ordered Mg0.2Hg0.8Te (Cm), Bi(Te) center (site 5 of 5), substitution level 1/15
functional: GGA-PBEsol
substitution energy: 1.3 eV

SnPb4STe4 (Cm), Bi(Te) center (site 4 of 4), substitution level 1/12
functional: LDA
substitution energy: 1.2 eV

CrRbCl3 (C2/c), Sb(Cr) center (site 2 of 2), substitution level 1/8
functional: r²SCAN
remark: not the ground state
substitution energy: 2.7 eV

K2SrBe2F8 (R-3m), Al substituting for Be, 1 in 8
functional: MACE-MPA-0 (machine-learned potential)
substitution energy: 1.0 eV

MoWTa2C4 (P3m1), Hf(Ta) center (site 1 of 2), substitution level 1/8
functional: HSE06
substitution energy: 0.8 eV

V3B2 (P4/mbm), Br substituting for B, 1 in 12
functional: r²SCAN+SOC
substitution energy: 5.1 eV

PtIr3Ge4 (Pm), As(Ge) center (next to 4 Ir and 2 Pt), substitution level 1/16
functional: BEEF-vdW
remark: doubtful: it includes the strain energy of another functional's geometry
substitution energy: 0.1 eV

In2AlAs3 (C2221), Ge substituting for As (next to 2 Al and 2 In), 1 in 12
functional: GGA-PBEsol
remark: doubtful: it relaxed to a cell whose proportions differ from the given one's by over 8%
substitution energy: 1.4 eV

MoW2S4Se2 (P-6m2), Bi(Mo) center, substitution level 1/4
functional: r²SCAN+rVV10
substitution energy: 6.5 eV

gallium(II) sulfide (R-3m), Zn(S) center, substitution level 1/14
functional: rVV10
substitution energy: 3.6 eV

Ga3InN2As2 (R3m), Si(N) center (next to 3 Ga and 1 In), substitution level 1/8
functional: r²SCAN+rVV10
remark: doubtful
substitution energy: 0.1 eV

Ag2BeSiTe4 (I-4), In(Si) center, substitution level 1/4
functional: HSE06
substitution energy: 0.0 eV